At the mBEEF level, InGaAl₂Sb₂As₂ (No. 8) (remark: doubtful) shows an average electron effective mass of 0.08 mₑ.